Calculated properties

InGaZnO4 with an amorphous structure, In atom (bonded to 5 O; 2.81 Å from the defect) at an O vacancy holding one H (charge -1; as H on metal; the missing O was bonded to 3 In and 1 Zn; nearest metals In at 2.1 Å, Zn at 2.3 Å, In at 2.5 Å, In at 2.8 Å and Ga at 3.0 Å)
functional: r²SCAN
remark: such values missed their lab check, which had only other elements; a learned potential made the glass; it may ionize in a larger cell; metals trap two of the electrons, and in HSE06 such forms are almost never as stable as charge +1; includes a lasting rearrangement of the glass; the sign means little, as η is near 1
C_Q(¹¹⁵In): 163 MHz
quadrupolar asymmetry: 0.98